Calculated properties

* indium gallium zinc oxide (P2/m), N–N complex (N_O–N_O), Ga and Zn ordered in rows, charge -1, spin 1/2, on the O site with 2 Ga and 2 Zn at a mean 2.03 Å and the O site with 2 Ga and 2 Zn at a mean 2.03 Å, about C1 symmetry, nucleus: O with 1 Ga at 1.84 Å and 2 Zn at 1.92 to 2.02 Å, 2.83 Å from the atom with the most spin: PBEsol on HSE06 geometries ¹⁷O isotropic hyperfine coupling constant -2.88 MHz, anisotropic part b of the ¹⁷O hyperfine interaction (A∥ = a_iso + 2b) -9.18 MHz, integrated spin magnetization in the atom's Voronoi volume 0.053 electrons
* B at the Σ3(110) twist GB in bcc W, at interstitial sites, 1.17 atoms nm⁻² of solute: LAK + Landauer transport (remark: the same calculation in r2SCAN missed its lab check on pure metals' clean boundaries; the functionals differ widely on the added resistance; may not be converged) solute contribution to the specific grain boundary resistance -0.38 fΩ m², RA 1.69 fΩ m², mean electron reflectivity 54.1 %, areal Landauer conductance 0.3206 ×10¹⁵ S/m²